Calculated properties

We ran ωB97M-V//ωB97X-D3(BJ) on gaseous SiHBrI (name: bromoiodosilyl radical) and found that its Si 3p share of the orbital emptied by vertical ionization is 42 %, its I 5p share of the orbital emptied by vertical ionization is 20 %, its Si 3s share of the orbital emptied by vertical ionization is 15 %, its Br 4p share of the orbital emptied by vertical ionization is 14 %, its H 1s share of the orbital emptied by vertical ionization is 5 % and its root-mean-square radius of the orbital emptied by vertical ionization is 2.0 Å. We ran r²SCAN on an O atom (bonded to 1 In, 1 Ga and 2 Zn; 2.77 Å from the defect) at interstitial H (charge -1; as H on metal; nearest metals Zn at 1.6 Å, Zn at 1.8 Å, In at 2.9 Å, Zn at 3.0 Å and In at 3.3 Å) in amorphous mixed oxide of indium, gallium and zinc in the atomic proportions 1:1:4 (remark: not checked against measurements; a learned potential made the glass; usually not the lowest form at this charge; without the cell's charged background, about 0.2 eV higher per unit of positive charge; with the core hole its sign may differ) and found that its initial-state O 1s binding-energy shift (relative to its element's mean in the defect-free film) is -0.14 eV and its initial-state O 1s binding-energy shift (relative to the same atom without the defect) is -0.09 eV. We ran HSE06 on polar orthorhombic (Pca21) ZrO2 with Gd on 6.25% of the cation sites, Ce on 3.12% of the cation sites and compensating vacancies on 1.56% of the O sites (stress-free, one quasi-random Zr29Gd2CeO63 cell, single domain, axis 1 the long one and 3 along the polarization as counted from fluorite) (remark: not checked against measurements) and found that its piezoelectric constant d33 is -1.4 pm/V, its piezoelectric constant d31 is -3.2 pm/V, its piezoelectric constant d32 is -2.7 pm/V, its piezoelectric constant d15 is -3.0 pm/V, its piezoelectric constant d24 is 8.4 pm/V and its piezoelectric constant d33,f of a clamped film (along c) is -3.17 pm/V. We ran r²SCAN on C segregated at the fcc Ir Σ5 (310)[001] symmetric tilt GB (interstitial, 4.28 solute atoms per nm²) and found that its shortest C-Ir distance is 1.94 Å, its Bader charge of the C solute is -0.61 e and its expansion normal to the boundary, relative to the clean one is 0.18 Å.